Simulation summary

r²SCAN gives a (0 0 1) slab of Ni2 Pt1 [No. 71] (15.5 Å slab) a net magnetic moment μ of 0.70 μB per atom.
SevenNet-0 (machine-learned potential) gives Co3 Ga1 Ti2 [No. 194] an elastic stiffness c44 of 22.27 GPa, a max. Γ phonon freq. (computed cell) of 340.9 cm^-1, a Poisson's ratio (Voigt–Reuss–Hill average) of 0.396, a longitudinal sound velocity vl (polycrystalline) of 5.759 km/s, a speed of sound (shear waves, polycrystal) of 2.386 km/s and a θD from the mean sound velocity of 342.3 K.
GGA-PBEsol predicts that Fe3 Ru1 [No. 44] has an average volume per atom of 10.8 Å^3/atom.
In the lab, MgO (Fm-3m) shows an ionisation energy of 9.1 eV (UPS). DFT-LDA predicts that a (0 0 1) slab of periclase (magnesium oxide) (10.4 Å slab) has an ionization potential (IP) of 5.51 eV.